First-principles data

r2SCAN predicts that YMnFeO₄ (C2/m, no. 12) has a mean atomic volume of 12.6 Å^3/atom.
r2SCAN gives Cu₃WO₆ (P1, no. 1) a heat of formation of -1.19 eV per atom.
r2SCAN gives PdSn₂ (Cmce, no. 64) a theoretical density of 8.71 g cm⁻³, an energy above the convex hull of competing phases of 7 meV/atom, a cohesive energy of 3.87 eV per atom and a density of states at the Fermi level of 0.34 per eV per atom.
PBE predicts that Nb₃Ni₅Sb₅ (I4̄m2, no. 119) has a theoretical density of 7.45 g cm⁻³, an energy above the convex hull of competing phases of 116 meV/atom, a cohesive energy of 4.67 eV per atom and a density of states at the Fermi level of 0.83 per eV per atom.
PBEsol gives Li₄CuCl₅ (P2/m, no. 10) a net magnetization of 0.00 μB/atom.
r2SCAN+rVV10 predicts that KAg₂AcTe₄ (I4mm, no. 107) has a theoretical density of 6.80 g cm⁻³, an energy above the convex hull of competing phases of 56 meV/atom, a cohesive energy of 3.52 eV per atom and a density of states at the Fermi level of 0.13 per eV per atom.
r2SCAN+rVV10 gives HfOCl (Pmmn, no. 59) a net magnetization of 0.00 μB/atom.
r2SCAN gives Co6PdPt (P63/mmc) a maximum on-site magnetic moment of 2.08 μB, a volume magnetization μ0M of 1.47 T, a magnitude of the spin polarization at the Fermi level of 56 % and a lowest energy among non-FM spin configurations, referenced to FM of 154 meV per magnetic atom.
r2SCAN predicts that NaRuSn₄ (I4/mcm, no. 140) has a bulk modulus B0 of 46 GPa.
r2SCAN predicts that a (111) slab of ScMgAl (Cmmm, no. 65) has an electron work function of 3.53 eV.
r2SCAN predicts that ZnCrF5 (C2/c) has a net magnetization of 0.00 μB/atom.
r2SCAN gives Mn₃Co₈Si₅ (Pm3̄m, no. 221) a net magnetization of 1.06 μB/atom.
r2SCAN gives Li7Ti2Ag6 (P-3m1) a mean atomic volume of 16.9 Å^3/atom.
r2SCAN gives V₃Os₂Be₂ (Cmm2, no. 35) a mean atomic volume of 12.2 Å^3/atom.
r2SCAN+U gives MnF₄ (I4̄2m, no. 121) a maximum on-site magnetic moment of 2.35 μB, a volume magnetization μ0M of 0.00 T and a lowest energy among non-FM spin configurations, referenced to FM of -4 meV per magnetic atom.
HSE06 predicts that PdF₄ (I4̄, no. 82) has a calculated band gap of 2.94 eV.